Simulation summary

* substitutional N on the O site near the interface of SiO<sub>2</sub> on the polar faces of Al<sub>0.25</sub>Ga<sub>0.75</sub>N, interface 2, Al<sub>0.25</sub>Ga<sub>0.75</sub>N (000-1) (N face)/amorphous SiO<sub>2</sub>, d = 2.5 Å into the SiO<sub>2</sub>, site bonded to 2 Si atoms: HSE06 (remark: one site in one model; this method missed its lab check; includes rebonding) vertical charge transition level above the Al<sub>0.25</sub>Ga<sub>0.75</sub>N VBM (charge 0 → -1) 4.09 eV, relaxation energy after the vertical transition from charge 0 to -1 1.72 eV, vertical charge transition level above the Al<sub>0.25</sub>Ga<sub>0.75</sub>N VBM (charge -1 → 0) 0.80 eV, relaxation energy after the vertical transition from charge -1 to 0 1.57 eV, mass-weighted atomic displacement on charge capture or emission, ΔQ (0/-1) 9.3 amu^½ Å